Computed values

compound & space group & case & theory & remark & result \\
\hline
single Ru adatom on Ru(0001) with a 3:1 Ru:Ga mixed surface layer & - & - & RPBE & not checked against measurements; functionals disagree on its spin; the added element's arrangement is assumed & hopping diffusion barrier in the easiest direction 0.730 eV \\
the second transition state in the aqueous cleavage of the Si-Ge bond of Si(OSiH3)2(GeH3)-GeH3 (a cluster model of SiGe under its native oxide) by HF2⁻ & - & 3 further explicit waters, etchant at 1 mol/L, associative path; at this point: Si-Ge breaks & ωB97M-V/SMD//B3LYP-D4 & - & Si-Ge Wiberg bond order (bond to the leaving group) 0.36; intrinsic atomic orbital charge on the central Si 1.45 e; intrinsic atomic orbital charge on the leaving Ge -0.24 e \\
Si (silicon) & - & substitutional Sc atom (ScSi), charge 0, spin 1/2, about Cs symmetry, nucleus: Si with 4 Si at 2.35 to 2.36 Å, 5.56 Å from the atom with the most spin, mean of 3 alike & PBEsol on HSE06 geometries & sensitive to the k-mesh & net spin on the atom (in its Voronoi cell) 0.016 electrons \\
bixbyite In2O3 & Ia-3 & interstitial O, charge +2, C1 symmetry & HSE06 at r2SCAN's lattice & - & mean distance from O to 2 O neighbours (for the defect's O) 1.411 Å \\
orthorhombic NbRh & Pmma, no. 51 & (110) top surface, current in that plane and perpendicular to [001], single crystal with fully diffuse surfaces & PBEsol + a Boltzmann size-effect model & not checked against measurements; its bulk resistivity comes from a calculation that missed its lab check; the lattice has imaginary phonons at 295 K in one or more functionals & square-wire resistivity at 295 K (5 nm wide) 71.4 μΩ cm; square-wire resistivity at 295 K (10 nm wide) 59.5 μΩ cm; square-wire resistivity at 295 K (20 nm wide) 53.7 μΩ cm \\
SiGe (F-43m) with Al on 6.25% of the Si sites (1.5×10²¹ cm⁻³) & - & ordered alloy, periodic array of neutral dopants, at the undoped r2SCAN lattice, no spin-orbit coupling & r²SCAN & not checked against measurements & band velocity relative to the undoped band's (corrected for the array's band folding, at the Fermi surface) 0.98; spectral weight kept by the unfolded band (at the Fermi surface) 83 %; share of the band on Al (at the Fermi surface) 4.5 %; share of the band on the replaced atom before doping (at the Fermi surface) 2.5 % \\
Co⁺ + C$_2$H$_4$ dissociation channel of gaseous Co(C$_2$H$_4$)⁺ & - & - & ωB97M-V//ωB97X-D3(BJ) & not checked against measurements & dissociation energy at 0 K 2.06 eV \\
cubic NiAl (nickel monoaluminide) & Pm-3m, no. 221 & isolated [111] wire in vacuum, 1.07 nm in diameter,, 38 atoms per repeat, as Al19Ni19, 300 K, current along the wire & r²SCAN & not checked against measurements & ballistic conductance (Fermi level shifted by -0.2 eV) 8.87 G₀; ballistic conductance (Fermi level shifted by -0.1 eV) 11.3 G₀; ballistic conductance (Fermi level shifted by +0.1 eV) 8.87 G₀; ballistic conductance (Fermi level shifted by +0.2 eV) 11.1 G₀ \\
am-Ga$_2$O$_3$ & - & Ga atom (neighbours O at 1.85, 1.85, 1.89 and 1.91 Å; nearest metal Ga at 2.99 Å; 4.38 Å from the defect) at an O vacancy (charge +1; the missing O was bonded to 3 Ga; nearest metals Ga at 1.8 Å, Ga at 1.9 Å, Ga at 2.6 Å, Ga at 3.1 Å and Ga at 3.5 Å) & HSE06 on r2SCAN geometries & a learned potential made the glass; this form is never the stable one in HSE06 & net s spin on the atom (in its PAW sphere) 0.004 electrons; net p spin on the atom (in its PAW sphere) 0.004 electrons; net d spin on the atom (in its PAW sphere) 0.001 electrons \\
polar orthorhombic (Pca21) Hf$_{0.5}$Zr$_{0.5}$O$_2$ with Y on 12.5% of the cation sites and compensating vacancies on 3.12% of the O sites & - & (001) film at +2% biaxial strain, one quasi-random Hf14Zr14Y4O62 cell & r2SCAN+rVV10 & - & mean Bader charge of Y 2.25 e; mean Bader charge of Hf 2.72 e; mean Bader charge of Zr 2.68 e; mean Bader charge of O -1.37 e \\
gaseous SeI3⁻ & - & anion of: selenium triiodide & ωB97M-V//ωB97X-D3(BJ) & - & ground-state spin multiplicity 1 \\
hydrogenated amorphous silicon-carbon alloy (a-SiC:H) with 42 at.% H (model composition Si$_{40}$C$_{44}$H$_{60}$) & - & reaction Si-Si + HF → Si-F + H-Si of one molecule with one Si-Si bond, at one 2.48 Å bond picked as typical, with the attacked Si bonded to 3 C and 1 Si, and the leaving Si to 3 C and 1 Si at angles of 99°, 107° and 110° to the bond & r2SCAN on r2SCAN+rVV10 geometries & not checked against measurements; the glass is a bond-switching model & energy of the molecule beside the bond before it reacts (relative to the free gas and the empty glass) -0.27 eV \\
gaseous Al2Me6 & - & name: trimethylaluminium dimer & r2SCAN-D4//ωB97X-D3(BJ) & this method's mean absolute error is over its lab check's limit & vertical ionization energy 8.67 eV \\
diamond-cubic Ge & Fd-3m & Si on Ge's site next to interstitial H, at the measured lattice, charge -1, C3v symmetry, local vibrational mode: the highest of 3, mainly a stretch of Si-H & GGA-PBEsol & the cell may be too small; rough, as the stretch pulls hard on its neighbours & harmonic wavenumber (64-site cell, one k-point) 1557 cm-1 \\
methylated amorphous SiO2 (a model of SiOCH), with 2.8 Si-CH3 and 1.4 OH per nm² & - & reaction O-H* + Ru(EtCp)2 → O-Ru(EtCp)* + EtCpH (Ru(EtCp)2 = bis(ethylcyclopentadienyl)ruthenium) at a full inhibitor layer of (diethylamino)trimethylsilane (bound by SiMe3(NEt2) + H* → SiC3H9* + C4H11N; 0.7 per nm²), 1.45 nm² cell, gas at 10 Pa & transition-state theory on rev-vdW-DF2//r2SCAN+rVV10 & not checked against measurements; one patch of a glass that a learned potential made; the slab may have a lower form; with estimated vibrations & Arrhenius activation energy of the reaction from the adsorbed state (250 °C) 2.41 eV; log10 of the rate constant of the reaction from the adsorbed state in s⁻¹ (250 °C) -10.0; log10 of the reverse rate constant in s⁻¹ (250 °C) 7.1; Arrhenius activation energy of desorption of the gaseous product (250 °C) 1.28 eV; log10 of the rate constant of desorption of the gaseous product in s⁻¹ (250 °C) 6.9; log10 of the reaction probability per collision (250 °C) -22.8 \\
O atom adsorbed on an otherwise clean β-Si$_3$N$_4$(10-10) slab & - & coverage 0.76 per nm² & r2SCAN+rVV10 & a bond of the surface opens & deformation energy of the surface 2.11 eV; interaction energy of the deformed adsorbate and surface -8.81 eV; nonlocal dispersion term of the adsorption energy -0.04 eV; zero-point energy change on adsorption 0.10 eV; highest harmonic wavenumber of the adsorbate 829 cm-1 \\
Mo(CH3C(CH2)(CH3)N)((CH3)3CN)(N(CH3)2)2 adsorbed on Mo(110) & - & - & RPBE//rev-vdW-DF2 & the same calculation in rev-vdW-DF2 missed its lab check; some starts fell apart, so it may be short-lived & formation energy (against Mo(s), CH4(g), NH3(g) and H2(g)) 13.10 eV \\
free-standing (111) slab of polar orthorhombic (Pca21) ZrO$_2$ with 6 cation layers & - & polar axis c, bare & r2SCAN+rVV10 & not checked against measurements & mean bond length in cation layer 1 (counted from the polarization's positive face) 2.112 Å; mean bond length in cation layer 2 (counted from the polarization's positive face) 2.139 Å; mean bond length in cation layer 3 (counted from the polarization's positive face) 2.141 Å; mean bond length in cation layer 4 (counted from the polarization's positive face) 2.138 Å; mean bond length in cation layer 5 (counted from the polarization's positive face) 2.140 Å; mean bond length in cation layer 6 (counted from the polarization's positive face) 2.122 Å \\
zinc-blende SiGe & F-43m & B on Ge's site next to a vacancy of Si, an ordered alloy, in its lowest form at each charge & HSE & not checked against measurements & relaxation volume (charge +1, Fermi level at the valence band top) -18.6 Å³; relaxation volume (charge +1, Fermi level at the conduction band bottom) -21.4 Å³; slope of the formation energy with tensile biaxial strain in the (001) plane (charge +1, Fermi level at the valence band top) 127 meV/%; slope of the formation energy with tensile strain under uniaxial stress along [110] (charge +1, Fermi level at the valence band top, minimum over orientations) 10 meV/%; slope of the formation energy with tensile strain under uniaxial stress along [110] (charge +1, Fermi level at the valence band top, maximum over orientations) 112 meV/% \\
orthorhombic ScPtSi & Pnma, no. 62 & r2SCAN structure, axes b < a < c & r2SCAN with spin–orbit coupling & - & product ρλ of resistivity and mean free path (constant mean free path, along a) 30.1 ×10⁻¹⁶ Ω m²; product ρλ of resistivity and mean free path (constant mean free path, along b) 10.0 ×10⁻¹⁶ Ω m²; product ρλ of resistivity and mean free path (constant mean free path, along c) 40.8 ×10⁻¹⁶ Ω m²; product ρλ of resistivity and mean free path (constant mean free path, from the conductivity's mean over directions) 19.1 ×10⁻¹⁶ Ω m² \\
amorphous indium gallium zinc oxide with an atomic ratio of In:Ga:Zn = 2:1:1 & - & O atom (neighbours Ga at 1.87 Å (which has 4 O), Zn at 1.96 Å (4 O), In at 2.20 Å (5 O); H at 2.24 Å; 2.24 Å from the defect) at an O vacancy holding two H (charge +1; as two H on metals; the missing O was bonded to 1 In, 1 Ga and 1 Zn; nearest metals Zn at 1.7 Å, Ga at 2.0 Å, In at 2.3 Å, Ga at 2.8 Å and Zn at 3.6 Å) & r²SCAN & a learned potential made the glass; the structure isn't a minimum in HSE06; this form is never the stable one in HSE06 & isotropic ¹⁷O hyperfine coupling -24.5 MHz; principal ¹⁷O hyperfine value (smallest in size) -6.7 MHz; principal ¹⁷O hyperfine value (middle in size) -6.9 MHz; principal ¹⁷O hyperfine value (largest in size) -60.0 MHz \\
Mo_Si in CoSi$_2$(110) (Co/Si-terminated, site depth 3.8 Å) & - & - & RPBE on rescaled rev-vdW-DF2 geometries & the same calculation in rev-vdW-DF2 missed its lab check on pure metals & substitution energy (Mo taken from solid Mo, Si returned to solid Si) 0.70 eV \\
amorphous indium gallium zinc oxide with an atomic ratio of In:Ga:Zn = 4:1:1 & - & O atom (bonded to 3 In and 1 Ga at 1.84 to 2.48 Å), defect-free, quenched sample 3 & LAK on r2SCAN geometries & such values missed their lab check; a learned potential made the glass; the sign means little, as η is near 1 & quadrupole coupling C_Q of ¹⁷O -2.95 MHz \\
freestanding HfO$_2$ membrane with (-111) faces and 8 cation layers, derived from the monoclinic P21/c polymorph & - & bare & r2SCAN+rVV10 & this method missed its lab check & change from the bulk in the spacing between cation layers 1 and 2 (counted from the surface, mean of both faces) 0.5 %; change from the bulk in the spacing between cation layers 2 and 3 (counted from the surface, mean of both faces) 0.1 %; change from the bulk in the spacing between cation layers 3 and 4 (counted from the surface, mean of both faces) 0.1 %; change from the bulk in the spacing between cation layers 4 and 5 (counted from the surface, mean of both faces) 0.0 % \\